{"compound": "monoclinic Bi3SbTe6", "space_group": "Cm, no. 8", "method": "PBE+D3", "calculated band gap [eV]": 0.15}
{"compound": "cubic Ba4GeBr4", "space_group": "P-43m, no. 215", "system": "S on the Br site (S(Br)) (site 2 of 2), doped with 12.5% sulfur", "method": "DFT-PBEsol", "lattice constant a [Å]": 7.414, "mean distance from the doped site to its 4 nearest neighbours [Å]": 2.974, "change in volume per atom [%]": -0.651}
{"compound": "rhombohedral CdIn4As4S", "space_group": "R3m, no. 160", "method": "DFT-PBE", "volume [Å³/atom]": 29.0}
{"compound": "C", "system": "N at a substitutional site (N(C)) in a sheet, in-plane strain εxx = εyy = +1.5%, 12.5% N", "method": "hybrid DFT (HSE06)", "remark": "doubtful: the k-mesh, or the interpolation on it, may be too coarse", "net spin moment of the cell [μB]": 0.333, "largest spin moment on one atom [μB]": 0.058}
{"compound": "MgZn3F8", "space_group": "Immm", "system": "neutral F vacancy (site 1 of 3), 36-atom cell, from the pure elements", "method": "DFT-PBEsol", "remark": "doubtful", "defect formation energy [eV]": 5.65}
{"compound": "monoclinic GeSi2N4", "space_group": "Cc, no. 9", "method": "DFT-PBEsol", "remark": "doubtful: it includes the strain energy of another functional's geometry", "energy of formation [eV/atom]": -0.75}
{"compound": "rhombohedral MgCNi3", "space_group": "R-3m, no. 166", "system": "N on the C site (N(C)), 1 out of 7", "method": "PET-OMat-S (machine-learned potential)", "substitution energy [eV]": -0.34}
{"compound": "MoVS2Te2", "space_group": "P3m1", "system": "neutral Mo-on-V antisite, 24-atom cell", "method": "PBE+D3(BJ)", "mean outward shift of the defect site's first shell of neighbours [Å]": 0.048, "largest shift of a host atom [Å]": 0.048}
{"compound": "monoclinic niobium tungsten selenide (NbWSe4)", "space_group": "C2/m, no. 12", "system": "two-dimensional (2D) nanosheet, layer count 2", "method": "rev-vdW-DF2", "density of states within about 0.2 eV of the Fermi level [states/eV per atom]": 0.555}
{"compound": "1T-TaS2", "method": "PBE+D3(BJ)", "energy of formation [eV/atom]": -1.15, "lab value": "TaS2 (phase not stated): formation enthalpy = -84.6 kcal/mol, or -1.22 eV/atom (298 K)"}
{"compound": "trigonal niobium molybdenum carbide (NbMoC2)", "space_group": "P-3m1, no. 164", "system": "neutral Nb vacancy defect (Vac(Nb)), 36-atom supercell", "method": "DFT-PBEsol", "density of states within about 0.4 eV of the Fermi level [states/eV per atom]": 0.572}
{"compound": "monoclinic CSi2", "space_group": "C2/m, no. 12", "system": "As on the Si site (As(Si)) (next to 1 C), doped with 4.17% arsenic", "method": "DFT-PBE", "density of states within about 0.4 eV of the Fermi level [states/eV per atom]": 0.188}
{"compound": "orthorhombic intermetallic Ag2CuSn (100) surface", "space_group": "Pmn2_1, no. 31", "system": "d_slab = 6.9 Å", "method": "DFT-PBEsol", "surface energy [J/m2]": 0.86}
{"compound": "CaSi2", "space_group": "P4332", "system": "neutral Ca vacancy, 24-atom cell", "method": "HSEsol", "largest spin moment on one atom [μB]": 0.000}
{"compound": "isoferroplatinum (Pt3Fe)", "system": "(111) surface, d_slab = 4.5 Å", "method": "vdW-DF-cx", "remark": "not the ground state", "work function [eV]": 5.54}
{"compound": "R8 Ge", "space_group": "R-3, no. 148", "system": "Mn at a substitutional site (Mn(Ge)) (site 1 of 2), doped with 12.5% manganese and biaxially strained by +2.4% in the (0001) plane", "method": "LAK", "density of states within about 0.4 eV of the Fermi level [states/eV per atom]": 0.360, "spin polarisation near the Fermi level [%]": 3.79, "net spin moment of the cell [μB]": 2.787, "largest spin moment on one atom [μB]": 3.353}